Calculated properties

At the DFT-PBEsol level, AuFe₂Zn (P4/mmm, No. 123) shows an elastic modulus C12 of 164.0 GPa, an elastic modulus C13 of 139.2 GPa, an elastic modulus C33 of 241.1 GPa, an elastic modulus C44 of 95.40 GPa, a largest on-site spin moment of 2.583 Bohr magnetons and a νH of 0.325.
At the DFT-r2SCAN level, NbMnGa (I4mm, No. 107) (remark: doubtful: it relaxed to a cell whose proportions differ from the given one's by over 8%) shows an elastic modulus C12 of 89.95 GPa, an elastic modulus C13 of 105.0 GPa, an elastic modulus C33 of 194.2 GPa, an elastic modulus C44 of 63.33 GPa, a largest on-site spin moment of 2.967 Bohr magnetons and a νH of 0.307.
According to DFT-PBEsol, V₂CO (P4/mmm, No. 123) (remark: not the ground state) has an elastic modulus C12 of 329.3 GPa, an elastic modulus C13 of 96.54 GPa, an elastic modulus C33 of 601.0 GPa, an elastic modulus C44 of 104.9 GPa, a largest on-site spin moment of 0.482 Bohr magnetons and a νH of 0.290.
According to DFT-PBEsol, MnCoNiCd (F4̄3m, No. 216) has an elastic modulus C12 of 143.5 GPa, an elastic modulus C44 of 99.53 GPa, a largest on-site spin moment of 3.132 Bohr magnetons, a νH of 0.340, a longitudinal acoustic velocity (polycrystalline average) of 5.058 km s⁻¹ and a shear sound speed (polycrystalline) of 2.491 km s⁻¹.
At the DFT-PBEsol level, MoFeCoPb (F4̄3m, No. 216) shows an elastic modulus C12 of 181.3 GPa, an elastic modulus C44 of 70.83 GPa, a largest on-site spin moment of 1.395 Bohr magnetons, a νH of 0.389, a longitudinal acoustic velocity (polycrystalline average) of 4.660 km s⁻¹ and a shear sound speed (polycrystalline) of 1.987 km s⁻¹.
According to DFT-PBEsol, SrNiMn₂ (R3m, No. 160) (remark: not the ground state) has an elastic modulus C12 of 44.53 GPa, an elastic modulus C13 of 21.58 GPa, an elastic modulus C33 of 95.45 GPa, an elastic modulus C44 of 16.49 GPa, a largest on-site spin moment of 2.912 Bohr magnetons and a νH of 0.289.
According to DFT-PBEsol, MgFeO₂ (P4/mmm, No. 123) has an elastic modulus C12 of 117.0 GPa, an elastic modulus C13 of 126.4 GPa, an elastic modulus C33 of 243.5 GPa, an elastic modulus C44 of 97.45 GPa, a largest on-site spin moment of 3.485 Bohr magnetons and a νH of 0.293.
According to BEEF-vdW, ScIrFeGa (F4̄3m, No. 216) has an elastic modulus C12 of 127.9 GPa, an elastic modulus C44 of 81.04 GPa, a largest on-site spin moment of 1.016 Bohr magnetons, a νH of 0.323, a longitudinal acoustic velocity (polycrystalline average) of 4.853 km s⁻¹ and a shear sound speed (polycrystalline) of 2.483 km s⁻¹.
At the DFT-PBEsol level, Ni₂AuCu (P4/mmm, No. 123) shows an elastic modulus C12 of 167.7 GPa, an elastic modulus C13 of 173.0 GPa, an elastic modulus C33 of 251.4 GPa, an elastic modulus C44 of 105.2 GPa, a largest on-site spin moment of 0.362 Bohr magnetons and a νH of 0.343.
At the DFT-PBEsol level, TaFePtPd (I4̄m2, No. 119) shows an elastic modulus C12 of 216.9 GPa, an elastic modulus C13 of 196.6 GPa, an elastic modulus C33 of 315.7 GPa, an elastic modulus C44 of 135.4 GPa, a largest on-site spin moment of 2.041 Bohr magnetons and a νH of 0.322.
According to DFT-PBEsol, trinickel nitride (P6̄m2, No. 187) has an elastic modulus C12 of 151.8 GPa, an elastic modulus C13 of 154.9 GPa, an elastic modulus C33 of 398.0 GPa, an elastic modulus C44 of 67.99 GPa, a largest on-site spin moment of 0.550 Bohr magnetons and a νH of 0.329.
According to DFT-PBEsol, Mn₂AlSi (P4/mmm, No. 123) has an elastic modulus C12 of 157.8 GPa, an elastic modulus C13 of 178.2 GPa, an elastic modulus C33 of 238.7 GPa, an elastic modulus C44 of 120.0 GPa, a largest on-site spin moment of 1.255 Bohr magnetons and a νH of 0.324.
At the DFT-PBEsol level, ZrNbFe₂ (P4/mmm, No. 123) shows an elastic modulus C12 of 128.8 GPa, an elastic modulus C13 of 137.8 GPa, an elastic modulus C33 of 285.8 GPa, an elastic modulus C44 of 48.44 GPa, a largest on-site spin moment of 0.783 Bohr magnetons and a νH of 0.360.
At the DFT-PBEsol level, L10 NiPd (P4/mmm) shows an elastic modulus C12 of 127.7 GPa, an elastic modulus C13 of 182.3 GPa, an elastic modulus C33 of 260.4 GPa, an elastic modulus C44 of 122.0 GPa, a largest on-site spin moment of 0.741 Bohr magnetons and a νH of 0.328.
At the DFT-PBEsol level, MnNbPt₂ (P4/mmm, No. 123) shows an elastic modulus C12 of 191.3 GPa, an elastic modulus C13 of 169.2 GPa, an elastic modulus C33 of 420.9 GPa, an elastic modulus C44 of 161.9 GPa, a largest on-site spin moment of 2.552 Bohr magnetons and a νH of 0.261.
At the DFT-PBEsol level, RuTiAl (I4mm, No. 107) shows an elastic modulus C12 of 119.0 GPa, an elastic modulus C13 of 144.7 GPa, an elastic modulus C33 of 209.9 GPa, an elastic modulus C44 of 95.41 GPa, a largest on-site spin moment of 0.375 Bohr magnetons and a νH of 0.304.